β-Si3N4(0001) surface with 6.0 NH2 and 6.0 NH groups per nm², etch step (*N)2(*NH)Si(NH2) + HCl(g) + H2O(g) → (*N)2(*NH)SiCl + H2O(g) + NH3(g) (HCl replacing NH2, with H2O as the proton's relay), surface unit cell of 1.50 nm² | r2SCAN+rVV10 (remark: a proton is already shared or passed in the adsorbed state) | ZPE correction to ΔE_coads of both molecules before reaction: 0.27 eV